Computed values

When interstitial Cl in trigonal Te (space group P3121) is calculated with HSE06 (remark: an unsure finite-size correction; a lower state may be missing; spin-orbit coupling matters here, and is left out; this method missed its lab check), the transition level above valence band (+1/-1) is 0.49 eV and the transition level below conduction band (+1/-1) is 0.23 eV.

We ran DD-r2SCAN on an oxygen interstitial ($\mathrm{O_{i}}$) in α-aluminum(III) oxide (space group No. 167) (net spin 0 μB at charge 0 and 1 μB at charge -1) (remark: a lower electronic state was found; one charge is never the lowest (negative U); from an extrapolated curve; such values missed their lab check) and found that its relaxation energy (charge -1, from the geometry of charge 0) is 4.97 eV and its Huang Rhys factor (charge -1, from the geometry of charge 0) is 73.